First-principles data

free pair of neutral phosphorus and molybdenum atoms, ΔE = E_pair − ΣE_atom, lowest electronic state identified / scalar-relativistic CCSD(T) (remark: not checked against measurements; less sure, as one determinant describes the pair poorly) / pair potential V(r) at r = 1.1 Å: 68.95 eV
free pair of neutral yttrium and lead atoms, ΔE = E_pair − ΣE_atom, lowest electronic state identified / scalar-relativistic PBE0 (remark: not checked against measurements; lacks spin-orbit coupling, which matters here) / pair potential V(r) at r = 1.8 Å: 12.15 eV / pair potential V(r) at r = 2 Å: 4.710 eV / pair potential V(r) at r = 2.2 Å: 1.155 eV / pair potential V(r) at r = 2.4 Å: -0.557 eV / pair potential V(r) at r = 2.6 Å: -1.443 eV
an isolated pair of neutral C and Cl atoms, lowest electronic state found, relative to the separate atoms / scalar-relativistic CCSD(T) (remark: not checked against measurements) / pair potential V(r) at r = 1.4 Å: -2.821 eV
free pair of neutral lithium and beryllium atoms, ΔE = E_pair − ΣE_atom, lowest electronic state identified / scalar-relativistic PBE0 (remark: not checked against measurements) / pair potential V(r) at r = 1.2 Å: 5.599 eV / pair potential V(r) at r = 1.3 Å: 4.227 eV / pair potential V(r) at r = 1.4 Å: 3.110 eV / pair potential V(r) at r = 1.5 Å: 2.222 eV / pair potential V(r) at r = 1.6 Å: 1.534 eV / pair potential V(r) at r = 1.8 Å: 0.646 eV
free pair of neutral indium and tungsten atoms, ΔE = E_pair − ΣE_atom, lowest electronic state identified / scalar-relativistic r²SCAN (remark: not checked against measurements) / pair potential V(r) at r = 0.9 Å: 434.9 eV / pair potential V(r) at r = 1 Å: 272.9 eV
free pair of neutral scandium and copper atoms, ΔE = E_pair − ΣE_atom, lowest electronic state identified / scalar-relativistic r²SCAN (remark: not checked against measurements) / pair potential V(r) at r = 1.8 Å: 0.217 eV / pair potential V(r) at r = 2 Å: -1.141 eV / pair potential V(r) at r = 2.2 Å: -1.830 eV
free pair of neutral antimony and bismuth atoms, ΔE = E_pair − ΣE_atom, lowest electronic state identified / scalar-relativistic ωB97M-V (remark: not checked against measurements) / pair potential V(r) at r = 0.4 Å: 9090.8 eV / pair potential V(r) at r = 0.45 Å: 6398.9 eV / pair potential V(r) at r = 0.5 Å: 4663.8 eV / pair potential V(r) at r = 0.6 Å: 2637.0 eV / pair potential V(r) at r = 0.7 Å: 1540.8 eV / pair potential V(r) at r = 0.8 Å: 940.3 eV
an isolated pair of neutral Nb and Re atoms, lowest electronic state found, relative to the separate atoms / scalar-relativistic r²SCAN (remark: not checked against measurements) / pair potential V(r) at r = 0.8 Å: 621.8 eV / pair potential V(r) at r = 0.9 Å: 367.5 eV / pair potential V(r) at r = 1 Å: 218.0 eV